Calculations on zirconium disilicide in C2/c with LDA yield an electronic DOS in a window of about ±0.4 eV centered on the Fermi energy of 0.280 states/eV per atom.